DFT results

Calculations on MnVFe10 [C2/m] with PBEsol (remark: doubtful) yield a mean nearest-neighbour (NN) distance of manganese for a coordination number of 8 of 2.424 Å and a mean nearest-neighbour (NN) distance of vanadium for a coordination number of 8 of 2.428 Å.